ε-indium(II) selenide [P-6m2], 2D sheet, 1L
functional: PBE+D3(BJ)
hole mass (harmonic mean over directions): 3.567 m_e

ScAl2In3N6 [C2/m]
functional: DFT-PBEsol
hole mass (harmonic mean over directions): 0.515 m_e
shear modulus (Hill average): 123.6 GPa
Young's modulus (Hill average): 309.6 GPa

NbSeSBr2 [C2/m], sheet, 2 layers
functional: PBE+D3(BJ)
remark: doubtful
hole mass (harmonic mean over directions): 4.049 m_e

ordered MoSe<sub>1.5</sub>Te<sub>0.5</sub> [Pmc2<sub>1</sub>]
functional: GLLB-SC
hole mass (harmonic mean over directions): 1.077 m_e

LuScSiGeO<sub>7</sub> [P1]
functional: DFT-PBEsol
remark: doubtful
hole mass (harmonic mean over directions): 2.706 m_e

AgNaO4Sc2 [#12]
functional: DFT-PBEsol
hole mass (harmonic mean over directions): 1.813 m_e
shear modulus (Hill average): 39.74 GPa
Young's modulus (Hill average): 105.5 GPa

alpha-molybdenum(IV) telluride
functional: DFT (LDA)
hole mass (harmonic mean over directions): 1.530 m_e

WMo3S8 [Cm], sheet, 2 layers
functional: r²SCAN+D3(BJ)
hole mass (harmonic mean over directions): 1.032 m_e

CdSn2Cl6 [P-31m]
functional: LDA (VWN)
hole mass (harmonic mean over directions): 0.670 m_e

CsRbH<sub>4</sub>P<sub>2</sub>O<sub>8</sub> [Pm]
functional: DFT-r2SCAN
remark: doubtful
hole mass (harmonic mean over directions): 5.186 m_e

Mg4CdO5 [Immm]
functional: DFT-PBEsol
hole mass (harmonic mean over directions): 1.776 m_e

barium lead hafnium oxide BaPbHf<sub>2</sub>O<sub>6</sub> [I4mm]
functional: DFT (LDA)
hole mass (harmonic mean over directions): 1.004 m_e
highest zone-centre vibration of the computed cell: 845.8 cm⁻¹